We ran r²SCAN on TiNbSbO6 (P-1) and found that its m*_h (16° off [111]) is 0.53 m0, its m*_h (16° off [11̄1]) is 3.0 m0 and its effective mass of holes at 6° to the a-axis is 7.6 m0.
When RbLiPr₂S₄ (#63) is calculated with r2SCAN+rVV10, the hole eff. mass (c direction) is 0.78 m0, the a-axis hole mass m_h,a is 2.7 m0 and the hole effective mass along b is 5.8 m0.
We ran r2SCAN+rVV10 on TlLaSe₂ (#194) and found that its hole effective mass in the ab plane is 0.50 m0 and its hole eff. mass (c direction) is 0.29 m0.
We ran r²SCAN on Mn₂SiSe₄ (#62) and found that its hole effective mass along b is 0.37 m0 and its hole eff. mass (c direction) is 1.2 m0.